{"compound": "PbFe2P4O14", "space_group": "P-1", "system": "neutral Pb-on-Fe antisite (site 2 of 2), 42-atom cell, from the pure elements", "method": "LDA", "remark": "not the ground state; doubtful: it includes the strain energy of another functional's geometry", "energy of formation [eV]": 1.58}
{"compound": "In4AsP3S8Se8", "space_group": "C2, no. 5", "method": "PBEsol", "hole effective mass (harmonic mean over directions) [m₀]": 0.663, "mixing energy relative to InPS2Se2 and InAsS2Se2 in the C2 structure [meV/atom]": 0.371}
{"compound": "K2TeI3Br", "space_group": "Fmm2, no. 42", "method": "PET-MAD-S 1.6 (machine-learned potential)", "formation enthalpy [eV/atom]": -1.22}
{"compound": "IrAu2Zn5(100)", "space_group": "I4/mmm, no. 139", "system": "10.0 Å film", "method": "LDA", "D(E) averaged from about 0.2 eV below to about 0.2 eV above EF [states/eV per atom]": 0.254}
{"compound": "WCoGe(10-10)", "space_group": "P-62m, no. 189", "system": "5.2 Å film", "method": "HSE12s", "net spin moment [μB/atom]": 0.83}
{"compound": "Ca2MgSe3(100)", "space_group": "Immm, no. 71", "system": "8.1 Å film", "method": "HISS", "valence band maximum below the vacuum level [eV]": 5.46}
{"compound": "HgTl(110)", "space_group": "Pm-3m, no. 221", "system": "13.3 Å film", "method": "vdW-DF", "surface energy per unit area [J/m^2]": 0.34}
{"compound": "TiV3Pd8", "space_group": "C2/m", "method": "HSE06", "remark": "doubtful: it includes the strain energy of another functional's geometry", "mixing energy relative to VPd2 and TiPd2 in the Immm structure [meV/atom]": 7.965}